DFT results

rev-vdW-DF2//r2SCAN+rVV10 gives H2 adsorbed on amorphous Si3N4 with 4.3 NH2 and 4.3 NH per nm², carrying the product of Ru(chd)(CO)3 → Ru(chd)(CO)2* + CO (1.16 nm² cell) (remark: not checked against measurements; one patch of a glass that a learned potential made; the slab has a lower form) a molecular adsorption energy (negative if bound) of -0.18 eV.
optB88-vdW//r2SCAN+rVV10 gives MoF6 adsorbed on a full inhibitor layer of acetic acid (bound by AcOH + OH* → C2H3O2* + H2O; 3.4 per nm²) on amorphous SiO2 surface with an OH density of 4.1 nm⁻² (1.45 nm² cell) (remark: not checked against measurements; one patch of a glass that a learned potential made; the slab has a lower form) a molecular adsorption energy (negative if bound) of -0.44 eV.
r2SCAN+rVV10 gives Mo(CO)6 adsorbed on a full inhibitor layer of benzaldehyde (bound by benzaldehyde → C7H5O* + ½ H2; 2.0 per nm²), less one molecule per cell, on bare W(110) (1.48 nm² cell) (remark: not checked against measurements; the adsorbed molecule has taken so much charge that it has all but reacted) a molecular adsorption energy (negative if bound) of -5.40 eV.
rev-vdW-DF2//r2SCAN+rVV10 predicts that benzenethiol adsorbed on bare Ru(0001) (1.01 nm² cell) (remark: this method missed its lab check on desorption) has a molecular adsorption energy (negative if bound) of -3.16 eV.
RPBE//r2SCAN+rVV10 predicts that H2 adsorbed on TiN(111), with a full layer of O in the places of the next N, and H on one O in three, carrying the product of Mo(CO)6 → Mo(CO)5* + CO (0.93 nm² cell) (remark: not checked against measurements; the precursor's own reaction is doubtful) has a molecular adsorption energy (negative if bound) of 0.04 eV.
rev-vdW-DF2//r2SCAN+rVV10 gives HfI4 adsorbed on a full inhibitor layer of ethanol (bound by EtOH + OH* → C2H5O* + H2O; 5.9 per nm²) on amorphous HfO2 with 6.7 OH per nm² (1.19 nm² cell) (remark: not checked against measurements; one patch of a glass that a learned potential made) a molecular adsorption energy (negative if bound) of -0.60 eV.
HSE06-D3(BJ)//r2SCAN+rVV10 predicts that bis(ethylbenzene)molybdenum adsorbed on a full inhibitor layer of (dimethylamino)trimethylsilane (bound by SiMe3(NMe2) + H* → SiC3H9* + C2H7N; 2.7 per nm²), less one molecule per cell, on amorphous Al2O3 with 7.2 OH per nm² (1.11 nm² cell) (remark: not checked against measurements; crowded by its periodic images; one patch of a glass that a learned potential made; the slab has a lower form) has a molecular adsorption energy (negative if bound) of -1.06 eV.